{"formula": "Ti4O5", "sg": "I4/m", "case": "+2% (100) biaxial strain", "xc": "PET-OMat-S (machine-learned potential)", "E(ε) − E(0) [meV/atom]": 8.954, "average in-plane stress (tensile positive) [GPa]": 7.165}
{"formula": "V2CoNiSi2", "sg": "P-4m2", "case": "-0.5% (001) biaxial strain", "xc": "PBEsol", "remark": "doubtful", "near-E_F spin polarization [%]": 19.02}
{"formula": "C7H8O2Te", "sg": "P-1", "case": "uniaxially strained by +1.5% along [010], zero transverse strain", "xc": "rVV10", "E(ε) − E(0) [meV/atom]": 0.205, "uniaxial stress (+ tensile, − compressive) [GPa]": 0.396}
{"formula": "double perovskite Sr2AlTaO6", "case": "+0.5% (110) biaxial strain", "xc": "r²SCAN", "electron band mass [m0]": 0.86}
{"formula": "MnSn2O2Cl2", "sg": "C2/m", "case": "uud spin arrangement", "xc": "HSE06", "calculated E_g [eV]": 3.35}
{"formula": "HfV", "sg": "Pm-3m", "case": "parallel spins", "xc": "r²SCAN", "N(E) within ~0.4 eV of E_F [states/eV per atom]": 0.693, "near-E_F spin polarization [%]": -48.99, "largest atomic spin magnetic moment [Bohr magnetons]": 2.168}
{"formula": "NiAs-type AuSn", "xc": "HSEsol", "N(E) within ~0.2 eV of E_F [states/eV per atom]": 0.294, "mean Fermi velocity ⟨v_F⟩ [10⁵ m/s]": 13.03}
{"formula": "MoPF6", "sg": "R-3", "xc": "MACE-MPA-0 (machine-learned potential)", "remark": "doubtful: it relaxed to a cell whose proportions differ from the given one's by over 8%", "bulk modulus B_0 [GPa]": 37}
{"formula": "LiNdSe2", "sg": "R-3m", "xc": "r²SCAN", "bulk modulus B_0 [GPa]": 39}
{"formula": "FeCo9Pt2", "sg": "P3m1", "xc": "TM", "N(E) within ~0.4 eV of E_F [states/eV per atom]": 0.893, "near-E_F spin polarization [%]": -61.43, "largest atomic spin magnetic moment [Bohr magnetons]": 2.690}
{"formula": "diamond (C)", "xc": "HSE06+BSE", "index of refraction n at a wavelength of 589 nm accounting for electron-hole attraction": 2.518, "experiment": "refractive index = 2.42 (diamond, at 514.5 nm)"}
{"formula": "TiPd2", "sg": "I4/mmm", "case": "uniaxial strain ε = +3% along [100]", "xc": "r²SCAN", "N(E) within ~0.2 eV of E_F [states/eV per atom]": 0.530, "mean Fermi velocity ⟨v_F⟩ [10⁵ m/s]": 3.852, "E(ε) − E(0) [meV/atom]": -4.062, "uniaxial stress (+ tensile, − compressive) [GPa]": -1.097}